Simulation summary

Task: estimate the PBE0-D3(BJ)//ωB97X-D3(BJ) result for the gas-phase reaction Hf(CH3O)(MeCp)2(CH3) + SiH3NHSiH3 → Hf(N(SiH3)2)(MeCp)2(CH3) + CH3OH (second reactant: a molecular model of an imide bridge; surface modeled: silicon nitride) (remark: not checked against measurements).
Answer: enthalpy barrier at 298 K with respect to the free reactants on the singlet potential energy surface 46.8 kJ mol⁻¹

Task: estimate the PBE0-D3(BJ) result for the gas-phase reaction Si(OMe)4 + HF → SiF(OMe)3 + MeOH (remark: not checked against measurements; the barrier from the reactants' complex may be much higher).
Answer: one-step activation enthalpy at 298 K relative to the separated reactants 51.3 kJ mol⁻¹ and activation entropy at 298 K and 1 bar for a single step, relative to separated reactants -152 J/(mol K)